Calculated properties

* Cu4La3Pt2, (001)-oriented film, about 8 Å thick ({10-11} on the underlying hexagonal axes), with Au for the outermost Cu: MVS work function 3.3 eV
* Cu3La2PtY2 in #25: hybrid DFT (HSE06) bulk modulus 63 GPa
* Hf5Sb2Sn in #15, indium at the tin position, 1 in 4: hybrid DFT (HSE06) density of electronic states g(E) within roughly 0.4 eV on either side of the Fermi level 0.516 states/eV per atom
* Au2CaP2Sr3 in #8: evGW0@r²SCAN calculated electronic band gap 1.1 eV
* MoNbW2 in #216, (110)-oriented surface, 11.2 Å film: HSE12 calculated electronic band gap 0.0 eV
* WSi2C3 in P3m1, N substituting for C (next to 4 Si), 1 in 12: DFT (r2SCAN) lattice constant a 3.071 angstrom, lattice parameter c 8.137 angstrom, average distance from the dopant site to its 4 nearest neighbors 1.924 angstrom, change in average atomic volume -1.091 %
* S3Sc6Se2 in #12, (010)-oriented surface, 16.4 Å film: DFT (r2SCAN) density of electronic states g(E) within roughly 0.2 eV on either side of the Fermi level 0.554 states/eV per atom
* AlPd4 in #198: DFT (LDA) density of electronic states g(E) within roughly 0.4 eV on either side of the Fermi level 0.718 states/eV per atom
* Pt3Ti5 in #115, neutral titanium vacancy (6-fold site), 32-atom cell, Pt-rich: DFT (PBEsol) formation enthalpy 1.7 eV
* AgBaScSe3 in #11: PET-OMat-S+D3(BJ) (machine-learned potential) bulk modulus 49 GPa
* Co2RuTa in #139, (100)-oriented surface, 5.5 Å film: hybrid DFT (HSE06) work function 4.5 eV
* MgHgZn2SeS3 in Cm: SevenNet-l3i5 (machine-learned potential) polycrystalline shear wave velocity 2.019 km/s, Debye temperature from elastic constants 236.1 K